DFT results

compound & space group & system & theory & remark & result \\
\hline
Ruddlesden-Popper Sr2TiO4 with 1 Sn for Ti in 4 formula units & - & stress-free, space group P4/m, the ideal Ruddlesden-Popper cell's axes a ≤ b, single domain at 0 K and fixed strain & DFT (LDA) & the same calculation in r2SCAN+rVV10 missed its lab check & average static dielectric constant 52.1; static dielectric constant along a 69.5; static dielectric constant along b 69.5; static permittivity ε$_c$ 17.3 \\
the gas-phase dissociative ionization e⁻ + Ge(OMe)2 → Ge(OMe)⁺ + OCH3 + 2 e⁻ & - & - & ωB97M-V//ωB97X-D3(BJ) & not checked against measurements & 0 K thermochemical threshold energy 10.32 eV \\
bare Ru(0001) surface & - & reaction FC6H4NH2 → C6H5FN* + H* (by N-H scission), 1.01 nm² cell, gas at 10 Pa & transition-state theory on rev-vdW-DF2//r²SCAN+rVV10 & this method missed its lab check on sticking probabilities; with estimated vibrations & log10 k$_{fwd}$ (k$_{fwd}$ in s⁻¹, adsorbed reactant) at 250 °C 5.8 \\
second intermediate in the aqueous cleavage of the Si-O bond of Si(OH)F2-OSiH3 (a cluster model of SiO2) by acid hydrolysis with H3O⁺ & - & 3 further explicit waters, etchant at 1 mol/L, associative path; at this point: adduct & ωB97M-V/SMD//B3LYP-D4 & - & Si(central)–O(leaving) Wiberg index 0.41; partial charge on the central Si from IAO population analysis 2.01 e; IAO-derived partial atomic charge on the O being displaced -0.84 e \\
hydroxylated m-HfO$_2$($\bar{1}$11) with terminal and bridging OH coverages of 2.3 and 2.3 nm⁻² & - & surface Hf atom (bonded to 6 O, and to O of the adsorbate; 1.6 Å below the adsorbate-free surface's top heavy atom; one of 3 alike) beside intact adsorbed W(CO)6, coverage 0.76 per nm² & r²SCAN ΔSCF on r²SCAN+rVV10 geometries & its lab check passed, but had no case like this; its calibration, in a metal, may not carry over; a bond of the surface opens; less sure for a transition metal in a compound & Hf 4f7/2 binding energy (referenced to the vacuum level of the adsorbate-free surface, calibrated to one measured line) 21.41 eV \\
dissociative electron attachment to gas-phase IrHF$_3$ yielding IrHF$_2$⁻ + F & - & - & ωB97M-V//ωB97X-D3(BJ) & not checked against measurements & 0 K thermochemical threshold energy 0.39 eV \\
slab model of the orthorhombic Pca21 Hf$_{0.5}$Zr$_{0.5}$O$_2$ (001) surface (free-standing, 3 cation layers) & - & polar axis c, Hf and Zr in alternate planes, bare & LDA on r²SCAN+rVV10 geometries & not checked against measurements; it may have no barrier to the lower form; only metastable & vacuum level step across the film (positive-polarization side minus negative-polarization side) -2.17 eV \\
polar orthorhombic (Pca21) Hf$_{0.5}$Zr$_{0.5}$O$_2$ with Sr on 3.12% of the cation sites and compensating vacancies on 1.56% of the O sites & - & (111) film at -2% biaxial strain, one quasi-random Zr16Hf15SrO63 cell & DFT-PBEsol & not checked against measurements & a lattice parameter 5.207 angstrom; cell parameter b 5.008 angstrom; c lattice parameter 5.048 angstrom \\
rearranged OH-terminated amorphous SiO$_2$ after adsorption of 0.7 HCl/nm² & - & reaction HCl(g) → HCl(surface, split or whole), 1.45 nm² cell & r²SCAN+rVV10 & not checked against measurements; one patch of a glass that a learned potential made & ΔE$_r$ averaged over coverage from 0 to this value -0.49 eV \\
abstraction GeCl$_2$(g) + CH$_3$(g) → GeCl(g) + CH$_3$Cl(g) & - & - & ωB97X-D3(BJ) & - & newly formed C–Cl bond distance in product 2 1.77 angstrom; Mayer's bond order for the new carbon-chlorine bond in the second-listed product 0.97; Hirshfeld charge of the carbon atom in the second product -0.08 e \\
Pca2_1 ZrO$_2$:V with 12.5% V and 3.12% charge-compensating vacancies, both on the cation sublattice & - & stress-free, one quasi-random Zr27V4O64 cell, single domain, axis 1 the long one and 3 along the polarization as counted from fluorite & DFT (r2SCAN) & not checked against measurements & e$_{33}$ -1.37 C m⁻²; e$_{31}$ -1.78 C m⁻²; e$_{32}$ -1.76 C m⁻²; e$_{15}$ -0.32 C m⁻²; e$_{24}$ 0.81 C m⁻² \\
WSi$_2$ & I4/mmm & $\mathrm{Li_{i}}$ defect & DFT (r2SCAN) & - & q$_{Bader}$(Li) 0.72 e; magnetic moment on the Li atom 0.0 μB; trace of the relaxation volume tensor 10.3 Å^3; d$_{min}$(Li-Si) 2.00 angstrom; d$_{min}$(Li-W) 2.53 angstrom \\